AlCuAg(0 1 0) slab (P2₁/m, No. 11), 8.8 Å film / r²SCAN / mean NN distance: 2.620 Å / geometric slab thickness excluding atomic radii: 6.888 Å / smallest interatomic separation: 2.547 Å
Ag₅Ti₂(1 1 0) slab (I4/mmm, No. 139), 4.1 Å film / WC / density of states N(E) averaged over approximately EF ± 0.2 eV: 0.837 states/eV per atom
Sb₅Se₅S₂(1 0 0) slab (C2/m, No. 12), 6.6 Å film / HSE (remark: doubtful: it includes the strain energy of another functional's geometry) / γ_surf: 0.2 J m⁻²
Sc₄Si₂N (I4/mmm, No. 139) / r²SCAN / density of states N(E) averaged over approximately EF ± 0.4 eV: 0.647 states/eV per atom
ZrCo₂Si₂ (I4/mmm, No. 139), Al incorporated on the Co sublattice (AlCo), 1 in 10 / r²SCAN+rVV10 / substitutional energy: 1.1 eV
InTi₅ (Amm2, No. 38) / r²SCAN / formation energy: -0.1 eV per atom
zircon-type CrLuO₄, neutral Cr vacancy defect (VCr), 36-atom cell / r²SCAN / average outward displacement of the defect's nearest neighbors: 0.130 Å / maximum host-atom displacement: 0.738 Å
FeSc₄Te(0 0 1) slab (C2/c, No. 15), 5.1 Å film / r²SCAN / mean NN distance: 2.478 Å / geometric slab thickness excluding atomic radii: 3.840 Å / smallest interatomic separation: 2.200 Å
Au₄Yb (C2/m, No. 12) / GGA-PBEsol (remark: doubtful: two programs disagree under PBEsol) / density of states N(E) averaged over approximately EF ± 0.4 eV: 3.218 states/eV per atom
Au₃Rh₂Y₃(10-10) slab (P-62m, No. 189), 12.3 Å film / HISS / vacuum work function: 3.4 eV
BiYO₃(10-11) slab (R-3, No. 148), 9.8 Å film / DFT-LDA / conduction band minimum below the vacuum level: 3.2 eV
Sn₂Pd₆Sc (P-62m, No. 189) / HSE12s / density of states N(E) averaged over approximately EF ± 0.2 eV: 0.191 states/eV per atom
In₂Sr₂O₅(1 0 0) slab (C2/m, No. 12), 4.8 Å film / mBEEF / conduction band minimum below the vacuum level: 2.6 eV
AgYS₂ (P-42₁m, No. 113), neutral Y vacancy defect (VY), 32-atom cell / GGA-PBEsol (remark: doubtful: the moment doesn't fit the electron count, so bands are partly filled on this k-mesh) / total spin magnetic moment of the cell: 0.724 Bohr magnetons / max. atomic spin moment ms: 0.066 Bohr magnetons
InZnZr₂(1 0 0) slab (I4/mmm, No. 139), 10.8 Å film / r²SCAN+SOC / density of states N(E) averaged over approximately EF ± 0.2 eV: 0.956 states/eV per atom
SrLi₂Na₂P₂ (R-3m, No. 166), Zn incorporated on the Li sublattice (ZnLi), 1 in 14 / r²SCAN / unit-cell parameter a: 4.421 Å / lattice parameter c: 25.89 Å / average of the 3 shortest interatomic distances from the doping site: 2.443 Å / relative variation of the volume per atom: 0.054 %